Calculated properties

| Formula | System | Functional | Remark | Bond length O-Si [Å] | Bond length O-Si (to the adsorbate) [Å] |
|---|---|---|---|---|---|
| α-cristobalite SiO2 (101) with silanol number αOH = 4.9 nm⁻² (single silanols) | surface O atom (bonded to Si, and to Si of the adsorbate; level with the adsorbate-free surface's top heavy atom) beside the adsorbed product of the step O-SiMe2(NMe2)* + O3 → O-SiMe(NMe2)(CH2-OOOH)* (earlier: SiMe2(NMe2)2 binds at O-H and loses NMe2 as HNMe2), coverage 0.61 per nm² | r²SCAN+rVV10 | the product may have lower forms | 1.61 | 1.63 |